Calculated properties

compound; symmetry; functional; result
Gd1 La1 O8 P2; I-4m2; HSE06 hybrid DFT; calculated band gap 7.29 eV
Cs2 Cu3 K1 P2; R-3m; r²SCAN+rVV10; energy spacing of the two uppermost valence bands 0.14 eV
Ca1 Fe1 O12 P3 Ti1; R3c; r²SCAN+U shifted to the HSE06 gap; "n⊥c (λ = 589 nm) 1.81; nc(589 nm) 1.83"
C14H26AuF6N10Ni2O4P; P-1; r²SCAN+rVV10; "hydrogen 1s occupation number per atom 0.6; hydrogen 1s band centre (filled states only, valence band top at zero) -6.37 eV; fluorine 2p occupation number per atom 5.4; fluorine 2p band centre (filled states only, valence band top at zero) -6.16 eV"
As1 B1 O3; P2_1/c; r²SCAN+rVV10 shifted to the HSE06 gap; "long-wavelength refractive index 1.79; electronic dielectric constant 3.22; real part of the complex refractive index at 589 nm 1.82; birefringence Δn at long wavelengths 0.085; birefringence Δn at 589 nm 0.092; Abbe number Vd 41"
D1a WNi4; -; r2SCAN meta-GGA; "tungsten 5d occupation number per atom 5.1; barycentre of the filled part of the W 5d band referenced to the Fermi energy -3.51 eV; nickel 3d occupation number per atom 8.8; barycentre of the filled part of the Ni 3d band referenced to the Fermi energy -2.09 eV"
Ir1 O6 Sr3 Yb1; R-3c; r2SCAN meta-GGA; splitting between the top valence band and the next same-spin band 0.00 eV
Br2 Cl4 Cs2 Ta1; I4/mmm; HSE06 hybrid DFT; magnitude of the largest Ta magnetic moment within atomic spheres 0.56 μB
Mo1 Ta1 V1 W1; F-43m; r2SCAN meta-GGA; density of states at the Fermi energy 0.84 per eV per atom
Nb1 Se3; P2_1/m; r²SCAN+rVV10; "stiffness coefficient c44 22.1 GPa; stiffness coefficient c55 7.9 GPa; stiffness coefficient c66 36.7 GPa; stiffness coefficient c15 -1.0 GPa; stiffness coefficient c25 -0.2 GPa; stiffness coefficient c35 1.1 GPa"
Pu1 Se6 Tl3 Y2; C2/m; r²SCAN+rVV10; "E above hull 0.0 meV atom⁻¹; cohesive energy Ec 4.51 eV atom⁻¹; density 7.20 g/cm^3; ΔEf with SOC -1.492 eV atom⁻¹"
K4Au6S5; P-62c; r²SCAN+rVV10 shifted to the HSE06 gap; "long-wavelength refractive index 2.34; electronic dielectric constant 5.49; real part of the complex refractive index at 589 nm 2.51; birefringence Δn at long wavelengths 0.123; birefringence Δn at 589 nm 0.166; E_onset (direct absorption, α = 1/μm) 2.85 eV"
In1 Si1 Y1; Cmcm; r2SCAN meta-GGA; "spectral extent of optical hyperbolicity 0.00 eV; mean interband ε″ (800–2500 nm) 43"
ordered In0.5Ga0.5Br; P2_1/m; r²SCAN+SOC; "spin-orbit-induced spin splitting in the valence band 0.00 meV; valence-band spin-splitting coefficient α 0.00 eV Å; conduction-electron spin splitting 0.00 meV; linear spin-splitting coefficient of the conduction band 0.00 eV Å"
La2FePtO6; P-1; r²SCAN+U; calculated band gap 1.51 eV
ordered Ba0.5Sr0.5Zn; Pmc2_1; r2SCAN meta-GGA; mean atomic volume 33.4 Å3/atom
Fe5 Pd1 Pt6; Cmmm; r2SCAN meta-GGA; bandgap calculated with spin–orbit coupling (SOC) 0.00 eV
Ge1 Mn3 O4; Pmn2_1; r²SCAN+U; "modulus of rigidity 15.4 GPa; Young's modulus 43.6 GPa; Poisson ratio (ν) 0.41; density 4.53 g/cm^3; bulk modulus (K) 85.3 GPa; universal anisotropy 8.5"
In2 Mg5 Pd1; I4/mmm; r2SCAN meta-GGA; "L* 92; colour parameter a* 0.00; b* 2; colour coordinate C* (CIELAB) 2"
K3 Np2 Pu1 S6; C2/m; r²SCAN+rVV10; "effective valence band density of states (300 K) 1.6e+20 per cm³; splitting between the top valence band and the next same-spin band 0.02 eV; magnitude of the VBM offset between spin channels 2.12 eV"
Ag1 Cl8 Hg2 Rb3; P-3m1; r²SCAN+rVV10 shifted to the HSE06 gap; "long-wavelength refractive index 1.83; electronic dielectric constant 3.33; real part of the complex refractive index at 589 nm 1.90; birefringence Δn at long wavelengths 0.068; birefringence Δn at 589 nm 0.054; E_onset (direct absorption, α = 1/μm) 2.97 eV"
K2 Np1 O6 Tl1; Fm-3m; r²SCAN shifted to the HSE06 gap; "long-wavelength refractive index 2.18; electronic dielectric constant 4.74; real part of the complex refractive index at 589 nm 2.29; E_onset (direct absorption, α = 1/μm) 3.54 eV; calculated offset of the absorption onset above the band gap 0.92 eV; E_onset (direct absorption, α = 10/μm) 3.76 eV"
Mg8 Rh1; I4/mmm; r2SCAN meta-GGA; "ħω_p 5.18 eV; RMS Fermi velocity 8.16 ×10⁵ m/s; resistivity–mean free path product (ρλ) 15.7 ×10⁻¹⁶ Ω m²; minimum plasma frequency 5.11 eV; plasma frequency along the direction where it is highest 5.22 eV; resistivity × MFP along the best axis 15.5 ×10⁻¹⁶ Ω m²"
Au1 Fe3 Pd4; Pmma; r2SCAN meta-GGA; "unsigned on-site spin magnetic moment (Fe, w/ SOC) 3.38 μB; unsigned on-site spin magnetic moment (Pd, w/ SOC) 0.32 μB; spin contribution to the total magnetic moment with SOC 11.08 μB per formula unit"